According to r2SCAN+rVV10, HfCp(NMe2)3 adsorbed on hydroxylated monoclinic HfO2(-111), with 2.3 terminal OH, 2.3 bridging OH and 2.3 H2O per nm² (coverage 0.76 per nm², intact) (remark: not checked against measurements) has an adsorbate binding energy Eb (more negative = stronger binding) of -1.09 eV. At the rev-vdW-DF2//r2SCAN+rVV10 level, (2,4-dimethylpentadienyl)(ethylcyclopentadienyl)ruthenium adsorbed on Si(100)-(2×1), with one Cl on each dimer atom (coverage 0.85 per nm², intact) (remark: not checked against measurements; the gap nearly closes, so it's sensitive to the cell and method) shows an adsorbate binding energy Eb (more negative = stronger binding) of -0.60 eV. At the rev-vdW-DF2//r2SCAN+rVV10 level, HF on F-passivated α-Al2O3(1-102) with 8.2 terminal and 8.2 bridging F per nm² (molecular adsorption, coverage 0.82 nm⁻²) (remark: not checked against measurements; partly dissociated, with a bond stretched by over 18%; the surface is metastable, as it has a lower form; a bond of the surface opens) shows an adsorbate binding energy Eb (more negative = stronger binding) of -1.29 eV. At the rev-vdW-DF2//r2SCAN+rVV10 level, MgCp2 adsorbed on α-cristobalite SiO2(101) with 4.9 single silanols per nm² (molecular adsorption, coverage 0.61 nm⁻²) (remark: the same calculation in r2SCAN+rVV10 missed its lab check; partly dissociated, with a bond stretched by over 18%) shows an adsorbate binding energy Eb (more negative = stronger binding) of -0.74 eV. According to RPA@PBEsol//r2SCAN+rVV10, ZrCl4 adsorbed on the (0001) face of β-Si3N4 carrying 6.0 × 10¹⁴ cm⁻² NH2 and 6.0 × 10¹⁴ cm⁻² NH (molecular adsorption, coverage 0.67 nm⁻²) (remark: not checked against measurements) has an adsorbate binding energy Eb (more negative = stronger binding) of -1.15 eV. According to r2SCAN+rVV10//rev-vdW-DF2, AlFI2 adsorbed on Al/Ni-terminated NiAl(110) (remark: the same calculation in rev-vdW-DF2 missed its lab check; a bond is so stretched that an adsorbate may be little more than its pieces; some starts fell apart, so it may be short-lived) has an adsorption energy ΔE_ads (exothermic negative) of -2.53 eV and a formation energy relative to Al(s), HF(g), HI(g) and H2(g) of -5.68 eV. At the rev-vdW-DF2 level, MoH2Cp2 adsorbed on Mo(111) (remark: this method missed its lab check; some starts fell apart, so it may be short-lived) shows an adsorption energy ΔE_ads (exothermic negative) of -3.71 eV and a formation energy relative to Mo(s), CH4(g) and H2(g) of 8.08 eV. At the vdW-DF2 level, BuOH adsorbed on bare Ru(0001) (coverage 0.99 per nm², intact) (remark: the same calculation in r2SCAN+rVV10 missed its lab check) shows an adsorbate binding energy Eb (more negative = stronger binding) of -0.79 eV. According to HSE06-D3//r2SCAN+rVV10, SiH(NMe2)3 adsorbed on bare AlN(10-10) (molecular adsorption, coverage 1.08 nm⁻²) (remark: not checked against measurements; at best metastable, as a reacted form is lower in r2SCAN+rVV10) has an adsorbate binding energy Eb (more negative = stronger binding) of -2.81 eV. According to RPA+rSE@PBEsol//r2SCAN+rVV10, HCl adsorbed at the fluorinated (-111) face of monoclinic ZrO2, 18.0 F per square nanometre (molecular adsorption, coverage 0.75 nm⁻²) (remark: not checked against measurements; the surface is metastable, as it has a lower form; a bond of the surface opens) has an adsorbate binding energy Eb (more negative = stronger binding) of -0.36 eV. At the RPBE-D3//r2SCAN+rVV10 level, SiHCl3 on Si0.5Ge0.5(100)-(2×1):H, one H on every dimer atom (molecular adsorption, coverage 0.82 nm⁻²) (remark: not checked against measurements; one random arrangement of the alloy) shows an adsorbate binding energy Eb (more negative = stronger binding) of -0.32 eV. At the rev-vdW-DF2 level, H2O on unpassivated C54-TiSi2(001) (molecular adsorption, coverage 0.64 nm⁻²) (remark: not checked against measurements; the thin slab distorts; the surface is metastable, as it has a lower form) shows an adsorbate binding energy Eb (more negative = stronger binding) of -0.93 eV. At the HSE06-D3//r2SCAN+rVV10 level, SiH2I2 on the bare surface of amorphous InGaZnO4 (molecular adsorption, coverage 0.86 nm⁻²) (remark: not checked against measurements; one small patch, and a learned potential made the glass; at best metastable, as a reacted form is lower in r2SCAN+rVV10) shows an adsorbate binding energy Eb (more negative = stronger binding) of -1.91 eV. At the rev-vdW-DF2 level, Cr(CO)6 on an initially clean (100) surface of TiN (molecular adsorption, coverage 0.86 nm⁻²) (remark: the same calculation in r2SCAN+rVV10 missed its lab check) shows an adsorbate binding energy Eb (more negative = stronger binding) of -1.21 eV. According to rev-vdW-DF2, Hacac(ads) on Ir(111) (Hacac: acetylacetone (enol)) (remark: this method missed its lab check) has an adsorption energy ΔE_ads (exothermic negative) of -1.50 eV and a ΔEf (vs. CH4(g), H2O(g), H2(g)) of 3.80 eV.